DFT results

compound, symmetry, case, theory, remark, result
rhombohedral As4 Ga4 S1 Zn1, "R3m, no. 160", As on the S site (As_S), r²SCAN with HSE06 band edges, -, trap level Et − Ev (0/−1) 0.04 eV; trap depth Ec − Et (0/−1) 1.39 eV
Cs3CoBr5, I4/mcm, "(101) surface, ending in half a plane of Br over Br and Cs, from the bulk band edges", HSE, -, conduction band minimum below the vacuum level 3.0 eV
orthorhombic CaZrO3, Pnma, Ca on Zr's site, r²SCAN with HSE06 band edges, further charges may be stable, "ZPL energy for electron capture by the -1 charge state 4.33 eV; dFC (electron capture, initial charge state -1) 1.32 eV; average phonon energy ⟨ħω⟩ for electron trapping at a defect of charge -1 53 meV; lower limit of the Huang-Rhys parameter for electron capture at q = -1 25.0; classical electron capture barrier ΔEb (initial charge -1) 1.73 eV; photoluminescence peak energy for radiative recombination of a conduction-band electron with the defect in charge state -1 3.02 eV"
Ga1 N1, -, complex of substitutional Li on the Ga site and substitutional Sn on the Ga site (Li_Ga–Sn_Ga), HSE, -, "association energy (p-type limit, EF = Ev, > 0 is attractive) 0.27 eV; association energy (EF = Ev + Eg/2, > 0 is attractive) 1.00 eV; association energy (n-type limit, EF = Ec, > 0 is attractive) 1.00 eV; association energy (neutral pair from neutral constituents, > 0 is attractive) 3.25 eV"
hexagonal Co3 Ga1 Ge2 (0001) surface, "P6/mmm, no. 191", "terminated by 2 Ge, with Co3Ga beneath", r²SCAN, -, work function Φ 4.9 eV
tetragonal As4 Mg1 Sn2 Zn1, "I-4, no. 82", substitutional Li on the Zn site (Li_Zn), r²SCAN+rVV10 with HSE06 band edges, -, trap level Et − Ev (0/−1) 0.02 eV; trap depth Ec − Et (0/−1) 0.95 eV
tetragonal Cd4 Mg1 S5, "I-4, no. 82", "substitutional Li on the Cd site (Li_Cd), at the chemical potential limit most favorable to the defect", r²SCAN+rVV10 with HSE06 band edges, -, defect formation energy of the +1 charge state for EF at the valence band edge 0.85 eV; defect formation energy of the 0 charge state for EF at the valence band edge 1.25 eV; defect formation energy of the -1 charge state for EF at the valence band edge 1.74 eV
α-Nb2C, "Pnma, no. 62", dilute solid solution of molybdenum, r²SCAN, it replaces Nb, ΔH_soln (at solute saturation) 0.23 eV; solute misfit volume -2.8 Å³ per solute atom
hexagonal Fe1 Sb2 Tm6 (10-10) surface, "P-62m, no. 189", "Tm-terminated, with Sb beneath", r²SCAN+rVV10, -, surface energy σ 1.1 J/m2
orthorhombic In3 N2 Y7 (110) surface, "Cmmm, no. 65", "In-terminated, with Y beneath and, on the other side, Y-terminated, with YN, Y and YN beneath", r²SCAN, -, averaged surface energy E_surf 1.27 J/m2; mean direction-averaged surface stress (tensile positive) 1.2 N/m
tetragonal Ag1 Cd1 Cu1 Ge1 Se4, "I-4, no. 82", "Cd vacancy (V_Cd), at the chemical potential limit most favorable to the defect", r²SCAN+rVV10 with HSE06 band edges, further charges may be stable, energy of defect formation with the Fermi level at the gap centre 1.29 eV
shimazakiite-4O (Ca2B2O5), -, "(100) surface plane, terminated by CaO (out of Ca2BO4), with CaBO3 (out of Ca2BO4) and B beneath, from the bulk band edges", r²SCAN, -, ionization energy 5.5 eV
zinc-blende SiGe, F-43m, "vacancy of Si next to a vacancy of Si, an ordered alloy", r²SCAN, v_Si–v_Si(0) can rearrange into a lower defect; v_Si–v_Si can rearrange into a lower defect, "association energy ((V_Si-V_Si) (q = 0) formed from V_Si (q = 0) + V_Si (q = 0), > 0 is attractive) 0.74 eV"
tetragonal Au1 Be12 (110) surface, "I4/mmm, no. 139", "terminated by a half layer of Be, with 2 Be and 2 Be beneath", r²SCAN, -, direction-averaged surface stress (tensile positive) 2.6 N/m
MgHg3Se4, P-43m, "(110) surface, ending in Hg2Se2 over MgHgSe2, from the bulk band edges", HSE, -, ionization energy 6.1 eV
Ba2TaO5, Pnma, "(100) surface, ending in BaO2 over O, Ta and Ba, from the bulk band edges", r²SCAN, -, conduction band minimum below the vacuum level 4.6 eV
Sr2TiO3F2, P4/nmm, "O vacancy, site 4f at 0.75 0.25 0.29, in the growth that favours it most", r²SCAN with HSE06 band edges, further charges may be stable, energy of defect formation with the Fermi level at the gap centre -0.97 eV
SiC, P63mc, "Sb migration by the interstitial mechanism, 4H, charge +3", HSE, -, migration energy in the (0 0 1) plane 3.89 eV
monoclinic C16H36Ag2N4O5 (001) surface, "C2, no. 5", "H-terminated, with H, CH, CH (out of CH2) and H beneath, from the bulk band edges", r²SCAN+rVV10, -, conduction band minimum below the vacuum level 0.4 eV
cation-ordered wurtzite Zn3WN4, -, "N vacancy (V_N), 2a site at (0, 0.14, 0.62)", r²SCAN with HSE06 band edges, further charges may be stable, number of unpaired electrons in the +2 charge state 1; number of unpaired electrons in the +1 charge state 0.00; number of unpaired electrons in the 0 charge state 1; number of unpaired electrons in the -2 charge state 1; number of unpaired electrons in the -3 charge state 0.00
Ruddlesden-Popper Sr2TiO4, I4/mmm, "La on Sr's site, in the growth that favours it most", r²SCAN with HSE06 band edges, "Its formation energy is below zero at every Fermi level, so either the crystal takes up this defect in bulk, or a competing phase that would limit it isn't listed", energy of defect formation with the Fermi level at the gap centre -2.27 eV
monoclinic Ag2 O8 P2 V1 (011) surface, "P21/c, no. 14", "terminated by a half layer of O, with a half layer of O and Ag2O beneath, from the bulk band edges", HSE, -, conduction band minimum below the vacuum level 3.7 eV
Mg0.875Mn0.125Te, P63mc, random alloy, r²SCAN+rVV10, -, V/N 33 Å3/atom
c-In2O3, -, complex of substitutional Al on the In site and substitutional Ga on the In site (Al_In–Ga_In), HSE, shallow levels aren't counted, max. stable charge state 1 e; lowest stable charge state q_min 0 e
orthorhombic Al2 Ho1 Ni1 (010) surface, "Cmcm, no. 63", "Ho-terminated, with 2 Al beneath", r²SCAN, -, surface energy σ 1.5 J/m2
MgZnO2, R-3m, Mg vacancy, HSE, -, trap level Et − Ev (+2/−1) 0.57 eV; trap depth Ec − Et (+2/−1) 3.90 eV; trap level Et − Ev (−1/−2) 0.78 eV; trap depth Ec − Et (−1/−2) 3.69 eV
tetragonal Bi2 Cu2 O2 Se1 Te1 (100) surface, "P4mm, no. 99", "BiCuOTe-terminated, with BiCuOSe beneath, from the bulk band edges", r²SCAN, -, conduction band minimum below the vacuum level 3.9 eV
PbIBr, No. 62, Tm-on-Pb substitution, r²SCAN+rVV10 with HSE06 band edges, further charges may be stable; 4f levels left out, trap level Et − Ev (+1/−1) 2.85 eV; trap depth Ec − Et (+1/−1) 0.41 eV
Ti2Pd2AlSb, I-42d, "Pd vacancy, in the growth that favours it most", r²SCAN with HSE06 band edges, further charges may be stable, energy of defect formation with the Fermi level at the gap centre 2.11 eV
Cu2RhCl6, P-1, -, r²SCAN+rVV10, -, ΔEf -0.8 eV per atom
BaGa(BO3)F2, P63/m, "(10-10) surface, ending in half a plane of Ba over O, from the bulk band edges", r²SCAN, -, ionization energy 6.4 eV
monoclinic Ba1 O4 Te1 (001) surface, "P21/c, no. 14", "O-terminated, with Ba beneath, from the bulk band edges", HSE, -, ionization energy 6.4 eV